Calculated properties

CH₃CH(CH₃)OH* → CH₃CH(CH₃)O* + H* on ethylbenzene-precovered Ru(0001) (1.3 molecules/nm²), 1.59 nm² cell, PhEt: ethylbenzene; harmonic transition-state theory on r2SCAN+rVV10//rev-vdW-DF2 (remark: the same calculation in rev-vdW-DF2 missed its lab check on clean surfaces' barriers; may be too fast, as any rise to the separated fragments isn't counted); log10 of the forward rate coefficient in s⁻¹ at 200 °C: 8.7; log10 of the forward rate coefficient in s⁻¹ at 300 °C: 9.4; log10 of the forward rate coefficient in s⁻¹ at 400 °C: 10.0
anatase TiO2 with 1 C for Ti in 16 formula units, stress-free; HSE06 on r2SCAN+rVV10 geometries (remark: the same calculation in r2SCAN+rVV10 missed its lab check; these methods wrongly put other TiO2 phases below rutile); total energy with respect to the rutile phase: -58.9 meV per formula unit
baddeleyite-type hafnium dioxide, pair made of the copper interstitial and sulfur incorporated on the oxygen sublattice, charge 0, spin 1/2, on the O site with 3 Hf at a mean 2.08 Å, about C1 symmetry, nucleus: Hf with 7 O at 2.03 to 2.29 Å, 4.4 Å from the atom with the most spin; HSE06 hybrid DFT (remark: hardly checked against measurements for such a metal; this charge is never the stable one; the orbital term is left out, and may be large; the isotropic part lacks core polarization); Hf-177 isotropic HFCC: 41.8 MHz; ¹⁷⁷Hf anisotropic hyperfine parameter b (A∥ = a + 2b): 1.19 MHz
thermal ALD of Ti5Si3 on Si/Ti-terminated Ti5Si3(0001) from TiCpCl3, then SiH2Cl2, doses: 10 Pa for 2 s then 100 Pa for 10 s, with 5 s purges; a mean-field microkinetic model on RPBE//rev-vdW-DF2 (worse than guessing on published processes) (remark: this model missed its lab check; the model has no sink for the precursor's carbon, so any that stays limits growth; some by-products' volatility is assumed; no growth of Ti5Si3, with solid TiCl3 favoured; that may be false, as this functional puts deposition too far uphill); net Si growth per cycle at 100 °C: 0.00 atoms/nm²; net Ti growth per cycle at 100 °C: 0.00 atoms/nm²
graphene (free-standing) with a divacancy whose 4 rim atoms are O instead of C, plus one Cl atom; HSE06-D3(BJ) on r2SCAN+rVV10 geometries (remark: r2SCAN+rVV10 missed the one such barrier measured; bonds of the sheet break open; the atom probably desorbs more easily than it passes; partly strain, at r2SCAN+rVV10's lattice constant); through-sheet diffusion barrier measured from the landing position: 2.68 eV
hydroxylated (101) face of α-cristobalite SiO₂ with 4.9 OH nm⁻² present as single silanols, band of the antisymmetric deformation of CH3 bonded to Al (2 modes per cell) at the reacting site after the step O-SiMe3* + AlMe2(OiPr) → O-AlMe(OiPr)* + SiMe4 (earlier: SiMe3(NMe2) binds at O-H and loses NMe2 as HNMe2), in-plane cell area of 1.6 nm²; r2SCAN+rVV10 (remark: such values missed their lab check in r2SCAN+rVV10; the product may have lower forms); harmonic vibrational frequency (intensity-weighted average): 1445 cm^-1; harmonic frequency with H replaced by D: 1043 cm^-1
O interstitial in amorphous Ga₂O₃, at a site where it relaxes in charge state 0 to a peroxide ion, with O–Ga bonds of 1.97 and 1.98 Å on one O and 1.94 and 1.95 Å on the other; HSE06 hybrid DFT (remark: a learned potential made the glass; not checked against measurements, and a related check on crystals missed; a single hole may be bound too weakly; one site in one model; includes a lasting rearrangement of the glass); effective electron correlation energy (U): -0.76 eV
Ni(N,N'-diisopropylacetamidinate)2* → Ni(CH₃CH(CH₂)NC(CH₃)NCH(CH₃)CH₃)(N,N'-diisopropylacetamidinate)* + H* on Al/Ni-terminated NiAl(110) precovered with 2.4 CH₃ per nm², 1.64 nm² cell, iPr-amd: N,N'-diisopropylacetamidinate; rev-vdW-DF2 (remark: this method missed its lab check on clean surfaces' barriers; any barrier to entering the layer is left out; DFT didn't follow the whole path); E_TS relative to the gas-phase reactant: -1.39 eV